Simulation summary

compound & symmetry & functional & remark & spin polarization around the Fermi energy [%] \\
\hline
NiCu & C2/m & PBEsol & doubtful & -48.33 \\